Simulation summary

| Crystal | Space group | Case | Method | Remark | Result |
|---|---|---|---|---|---|
| rhombohedral LaAlO3 | R-3c | Mg on Al's site next to a vacancy of Al, charge -2, atom: Mg with 5 O at 1.94 to 1.99 Å, part of the defect | HSE06 ΔSCF on r2SCAN geometries | such values missed their lab check, which had only other elements; the frozen core may make Mg's shifts 10 to 20% too large | core-level Mg 2p binding-energy shift (relative to Mg on Al's site at charge -1) 0.60 eV |
| monoclinic gallium(III) oxide | - | complex of a magnesium-on-gallium substitution and a fluorine-on-oxygen substitution, charge 0, on the O site with 3 Ga at 1.84 to 1.94 Å and the Ga site with 6 O at 1.94 to 2.07 Å, atom: Mg with 5 O at 1.97 to 2.11 Å and 1 F at 2.11 Å, part of the defect | PBEsol ΔSCF on r2SCAN geometries | such values missed their lab check, which had only other elements; the frozen core may make Mg's shifts 10 to 20% too large | core-level Mg 2p binding-energy shift (relative to Mg on Ga's site at charge -1) 0.76 eV |
| rock salt magnesia | - | complex of a boron-on-magnesium substitution and a boron-on-magnesium substitution, charge 0, atom: Mg with 6 O at 1.97 to 2.13 Å and 1 B at 2.48 Å, 2.5 Å from the defect | PBEsol ΔSCF on r2SCAN geometries | such values missed their lab check, which had only other elements; the frozen core may make Mg's shifts 10 to 20% too large | core-level Mg 2p binding-energy shift (relative to the perfect crystal) -0.22 eV |
| 4H-SiC | P63mc | Mg on Si's site next to P on C's site, 4H polytype, charge -1, on the C site with 4 Si at 1.89 Å and the Si site with 4 C at 1.88 to 1.89 Å, atom: Mg with 4 C at 2.04 to 2.58 Å and 1 P at 2.32 Å, part of the defect | PBEsol ΔSCF on r2SCAN geometries | such values missed their lab check, which had only other elements; the frozen core may make Mg's shifts 10 to 20% too large | core-level Mg 2p binding-energy shift (relative to Mg on Si's site at charge -2) 0.51 eV |
| monoclinic hafnia | - | complex of a titanium-on-hafnium substitution and a magnesium-on-hafnium substitution, charge 0, atom: Mg with 7 O at 2.03 to 2.40 Å, part of the defect | HSE06 ΔSCF on r2SCAN geometries | such values missed their lab check, which had only other elements; the frozen core may make Mg's shifts 10 to 20% too large | core-level Mg 2p binding-energy shift (relative to Mg on Hf's site at charge -2) 0.60 eV |
| HfZrO4 | Pc | Mg on Hf's site next to Ti on Hf's site, polar orthorhombic phase, Hf and Zr in alternate (001) planes, charge 0, atom: Mg with 7 O at 2.00 to 2.56 Å, part of the defect | HSE06 ΔSCF on r2SCAN geometries | such values missed their lab check, which had only other elements; the frozen core may make Mg's shifts 10 to 20% too large | core-level Mg 2p binding-energy shift (relative to Mg on Hf's site at charge -2) 0.30 eV |
| cubic boron nitride | - | complex of a silicon-on-boron substitution and a magnesium-on-boron substitution, charge 0, atom: Mg with 4 N at 1.80 to 1.85 Å, part of the defect | HSE06 ΔSCF on r2SCAN geometries | such values missed their lab check, which had only other elements; the frozen core may make Mg's shifts 10 to 20% too large | core-level Mg 2p binding-energy shift (relative to Mg on B's site at charge -1) 0.84 eV |